Calculated properties

At the GGA-PBEsol level, AgCuNb10 (Cmmm) (2/2 SL) shows a N(E) within ~0.4 eV of EF of 0.974 states/eV per atom.